compound	space group	functional	result
Cu2Te	C2/m	r2SCAN	root-mean-square Fermi velocity 5.77 10⁵ m/s; plasma frequency along a 3.13 eV; plasma frequency along b 4.21 eV; plasma frequency along c 1.68 eV
Y$_6$Bi$_5$Te$_7$	Pmm2	r2SCAN+rVV10	root-mean-square Fermi velocity 6.80 10⁵ m/s; lowest plasma frequency of any direction 1.29 eV; resistivity times mean free path, along the best axis 21.7 10⁻¹⁶ Ω m²; resistivity times mean free path, along the worst axis 134.3 10⁻¹⁶ Ω m²; highest plasma frequency of any direction 4.43 eV; difference between the highest and the lowest plasma frequency 3.15 eV
LiCa$_2$N$_8$	P4/mmm	r2SCAN	root-mean-square Fermi velocity 3.78 10⁵ m/s
AlB2	P6/mmm	r2SCAN	root-mean-square Fermi velocity 15.27 10⁵ m/s; plasma frequency along a 8.41 eV; plasma frequency along b 8.41 eV; plasma frequency along c 10.52 eV
TaBeB	I4$_1$md	r2SCAN	root-mean-square Fermi velocity 6.58 10⁵ m/s; plasma frequency along a 2.23 eV; plasma frequency along b 2.23 eV; plasma frequency along c 2.08 eV
ruthenarsenite (RuAs)	-	r2SCAN	root-mean-square Fermi velocity 3.49 10⁵ m/s
Tm$_2$NiSn$_6$	Cmmm	r2SCAN	root-mean-square Fermi velocity 7.93 10⁵ m/s; ratio of the middle to the lowest plasma frequency 1.8
Li$_3$Cu$_{12}$Si$_4$	I$\bar{4}$3d	r2SCAN	root-mean-square Fermi velocity 5.38 10⁵ m/s; plasma frequency along a 3.78 eV; plasma frequency along b 3.78 eV; plasma frequency along c 3.78 eV
Y$_2$ZnS	Cmcm	r2SCAN	root-mean-square Fermi velocity 3.96 10⁵ m/s; plasma frequency along a 3.47 eV; plasma frequency along b 2.42 eV; plasma frequency along c 3.77 eV
As$_5$Te$_4$	P$\bar{3}$m1	r2SCAN	root-mean-square Fermi velocity 9.68 10⁵ m/s; plasma frequency along a 6.60 eV; plasma frequency along b 6.60 eV; plasma frequency along c 5.24 eV
HfGe	Cmcm	r2SCAN	root-mean-square Fermi velocity 5.78 10⁵ m/s; plasma frequency along a 3.82 eV; plasma frequency along b 3.39 eV; plasma frequency along c 4.07 eV
V$_3$Ir$_2$Pt	P4/mmm	r2SCAN	root-mean-square Fermi velocity 3.77 10⁵ m/s; plasma frequency along a 5.43 eV; plasma frequency along b 5.43 eV; plasma frequency along c 4.33 eV
PtGe$_2$	Pnnm	r2SCAN	root-mean-square Fermi velocity 6.17 10⁵ m/s; plasma frequency along a 5.15 eV; plasma frequency along b 3.91 eV; plasma frequency along c 3.89 eV
Ge$_3$Te$_4$	R$\bar{3}$m	r2SCAN	root-mean-square Fermi velocity 6.05 10⁵ m/s; plasma frequency along a 4.73 eV; plasma frequency along b 4.73 eV; plasma frequency along c 3.90 eV
Ti$_3$Pd$_2$CuO	Fd$\bar{3}$m	r2SCAN	root-mean-square Fermi velocity 1.97 10⁵ m/s; plasma frequency along a 2.33 eV; plasma frequency along b 2.33 eV; plasma frequency along c 2.33 eV
LiZn$_5$N$_4$	P$\bar{4}$2m	r2SCAN	root-mean-square Fermi velocity 3.43 10⁵ m/s; plasma frequency along a 3.10 eV; plasma frequency along b 3.10 eV; plasma frequency along c 2.98 eV
AuBe$_2$	P6$_3$/mmc	r2SCAN	root-mean-square Fermi velocity 4.84 10⁵ m/s; plasma frequency along a 3.42 eV; plasma frequency along b 3.42 eV; plasma frequency along c 3.71 eV
Sc$_3$ZrN$_4$	Pm$\bar{3}$m	r2SCAN	root-mean-square Fermi velocity 8.98 10⁵ m/s; plasma frequency along a 4.94 eV; plasma frequency along b 4.94 eV; plasma frequency along c 4.94 eV
LaY$_2$C$_6$	C2/m	r2SCAN	root-mean-square Fermi velocity 8.53 10⁵ m/s; plasma frequency along a 6.55 eV; plasma frequency along b 5.52 eV; plasma frequency along c 6.09 eV
Li$_3$Zn$_5$Al$_3$	P3m1	r2SCAN	root-mean-square Fermi velocity 8.18 10⁵ m/s; plasma frequency along a 6.67 eV; plasma frequency along b 6.67 eV; plasma frequency along c 4.98 eV
hexagonal TaSi$_2$	-	r2SCAN	root-mean-square Fermi velocity 4.91 10⁵ m/s; plasma frequency along a 3.34 eV; plasma frequency along b 3.34 eV; plasma frequency along c 4.20 eV
TlSe	Fm-3m	r2SCAN	root-mean-square Fermi velocity 8.43 10⁵ m/s; plasma frequency along a 6.13 eV; plasma frequency along b 6.13 eV; plasma frequency along c 6.13 eV
NbAu4	I4/m	r2SCAN	root-mean-square Fermi velocity 4.17 10⁵ m/s; plasma frequency along a 3.07 eV; plasma frequency along b 3.07 eV; plasma frequency along c 3.77 eV
Tm$_5$AsS$_5$	C2/m	r2SCAN	root-mean-square Fermi velocity 7.65 10⁵ m/s; ratio of the middle to the lowest plasma frequency 1.2